First-principles data

When monoclinic Zn(IO3)(OH) (space group Cc, #9) is calculated with r2SCAN and r2SCAN+rVV10, the n for E ∥ (θ = 22° from z, φ = 180° from x) is 1.781, the n (E ∥ b) is 1.827 and the n for E ∥ (θ = 68° from z, φ = 0° from x) is 1.872.
We ran r2SCAN on hexagonal BaCa2In6O12 (space group P-6, #174) and found that its n (E ⊥ c) is 2.048 and its refractive index for light polarized along the c axis is 2.075.
When orthorhombic Cu3VSe2S2 (space group Cmm2, #35) is calculated with r2SCAN, the na is 2.728, the n (E ∥ b) is 2.692 and the refractive index for light polarized along the c axis is 2.689.
When monoclinic Cd3Te2Se (space group Cc, #9) is calculated with r2SCAN and r2SCAN+rVV10, the n (E ∥ b) is 2.687, the n for E ∥ (θ = 48° from z, φ = 0° from x) is 2.690 and the n for E ∥ (θ = 42° from z, φ = 180° from x) is 2.695.